| Crystal | Symmetry | System | Method | Remark | Result |
|---|---|---|---|---|---|
| Si–N bond cleavage by F⁻ in the silicon nitride cluster model Si(OH)3-NHSiH3 in aqueous solution | - | with 2 extra explicit water molecules and 1 M etchant, via an associative route | DLPNO-CCSD(T)/CBS//B3LYP-D4 plus ωB97M-V/SMD solvation | this method missed its lab check; ωB97M-V's Si-N barriers are far below those from measured etch rates | activation free energy at 25 °C (largest rise from the reactants or any earlier minimum) 51.5 kJ/mol; log10 of the reaction rate per bond in 1/s from the Eyring equation at 25 °C with 1 M etchant 3.8 |
| zincite (zinc oxide) | - | point defect Te_O, lowest-energy configuration for each charge state | HSE06 | not checked against measurements | (0/+) thermodynamic transition level above the valence band edge 0.88 eV; pressure coefficient of the (+1/0) transition level relative to the valence band maximum -5 meV/GPa; pressure derivative of the (+1/0) level depth below the conduction-band minimum 21 meV/GPa |
| corundum-type gallium oxide | - | point defect B_Ga, charge state +4, off-center B, free-carrier scattering neglected, defect concentration 1×10²⁰ cm⁻³ | PBEsol (partly with r2SCAN force constants) + T-matrix and Boltzmann transport | the same calculation in r2SCAN missed its lab check on dopants that give free carriers; rough, as an atom is too loosely held to be harmonic | avg. phonon-defect scattering rate (ΔM only, f = 1.5 THz) 0.18 ns⁻¹; avg. phonon-defect scattering rate (ΔM only, f = 2 THz) 0.56 ns⁻¹; avg. phonon-defect scattering rate (ΔM only, f = 3 THz) 2.9 ns⁻¹; avg. phonon-defect scattering rate (ΔM only, f = 4 THz) 13 ns⁻¹; avg. phonon-defect scattering rate (ΔM only, f = 6 THz) 48 ns⁻¹; avg. phonon-defect scattering rate (ΔM only, f = 8 THz) 50 ns⁻¹ |
| BCl3 adsorbed on α-cristobalite SiO2(101) with 4.9 NH2 per nm² | - | coverage 0.61 per nm², intact | r2SCAN+rVV10 | the surface is metastable, as it has a lower form | substrate deformation energy E_def,sub 0.58 eV; E(adsorbate in adsorbed geometry) − E(relaxed free adsorbate) 1.36 eV; interaction energy of the deformed adsorbate and surface -3.56 eV; nonlocal vdW term of the adsorption energy -0.28 eV; change in zero-point energy upon adsorption 0.03 eV; ω_max of the adsorbate (harmonic) 970 1/cm |
| pristine Co(0001) | - | surface Co atom (bonded to 9 Co, and to C and O of the adsorbate; level with the adsorbate-free surface's top heavy atom) beside intact adsorbed CF3COOH, adsorption density 1.19 nm⁻² | RPBE ΔSCF on r2SCAN+rVV10 geometries | its lab check passed, but had no case like this; about the mean of a spin-split line | Co 2p3/2 BE shift from the substrate signal 0.01 eV |
| gas-phase abstraction Ti(CH3CH(CH3)O)4 + H → Ti(CH3CH(CH3)O)3(CH3C(CH3)O) + H2 | - | - | ωB97X-D3(BJ) | - | ΔrS(298 K, 1 bar) 26.1 J/(mol K); ΔZPE of reaction -9.9 kJ/mol |
| MgF2 | P42/mnm | rutile-type structure, in tension along [100], other stresses relaxed | PBEsol | - | true stress in tension at 15% strain 11.5 GPa; true stress in tension at 17.5% strain 12.8 GPa; true stress in tension at 20% strain 13.9 GPa; true stress in tension at 22.5% strain 14.7 GPa; true stress in tension at 25% strain 15.1 GPa; true stress in tension at 27.5% strain 15.0 GPa |
| a-In–Ga–Zn–O with cation ratio In:Ga:Zn = 3:1:1 | - | O atom (bonded to 3 In and 1 Zn at 2.02 to 2.15 Å), quenched sample no. 6, free of defects | r²SCAN | such values missed their lab check; a learned potential made the glass | ¹⁷O quadrupole coupling constant (C_Q) -1.73 MHz; ηQ 0.82 |
| amorphous In-Ga-Zn oxide (In:Ga:Zn = 2:1:2) | - | O atom (bonded to 1 In, 1 Ga and 2 Zn; 3.77 Å from the defect) at interstitial H (charge -1; as a hydroxyl; nearest metals In at 2.6 Å, In at 2.6 Å, Zn at 2.8 Å, In at 2.9 Å and Zn at 3.1 Å) | LAK on r2SCAN geometries | such values missed their lab check; a learned potential made the glass; it may ionize in a larger cell; metals trap two of the electrons, and in HSE06 such forms are almost never as stable as charge +1 | ¹⁷O quadrupole coupling constant (C_Q) 2.34 MHz |
| the gas-phase silylation NbI5 + SiH2Cl2 → Nb(SiHCl2)I4 + HI | - | - | ωB97M-V//ωB97X-D3(BJ) | not checked against measurements; an atom bridges the metal and another atom in the product | ΔrH(298 K) 63.2 kJ/mol; reaction free energy ΔG at 100 °C and 1 bar 69.6 kJ/mol; reaction free energy ΔG at 200 °C and 1 bar 71.6 kJ/mol; reaction free energy ΔG at 300 °C and 1 bar 73.5 kJ/mol; reaction free energy ΔG at 400 °C and 1 bar 75.3 kJ/mol |
| lone osmium adatom on monolayer MoTe2 | - | - | r2SCAN+rVV10 | the adatom is metastable, as it's lower once it enters or rearranges the surface | d(ad–Te), shortest, most stable site 2.49 Å; Δz from the clean surface's topmost atom, at the most stable binding site 1.07 Å; atoms-in-molecules (AIM) charge at the lowest-energy site -0.31 e; adatom spin moment magnitude (Hirshfeld) at the preferred adsorption site 1.21 Bohr magnetons |
| mono-H-terminated Si(111), one H per top-layer Si | - | etch step Cl2(g) → Cl (on a further Si) + Cl (on its neighbour Si), with the surface's Si-Si and Si-Si parted, and Si-H formed (the first reaction of Cl2 near the Si-Si back bond of (*Si)3SiH), A = 1.15 nm² per surface cell | transition-state theory on HSE06-D3(BJ)//r2SCAN+rVV10 | r2SCAN+rVV10 missed its lab check on barriers; another bond may react more easily; its electronic state is in doubt | lg(r/s⁻¹) per free surface site at 25 °C, starting from the gas at a pressure of 1 Torr -8.6; lg(r/s⁻¹) per free surface site at 250 °C, starting from the gas at a pressure of 1 Torr -3.9; lg(r/s⁻¹) per free surface site at 600 °C, starting from the gas at a pressure of 1 Torr -1.2; log10 of the surface reaction rate constant in s⁻¹ at 25 °C, from the adsorbed state -2.1; log10 of the surface reaction rate constant in s⁻¹ at 250 °C, from the adsorbed state 4.0 |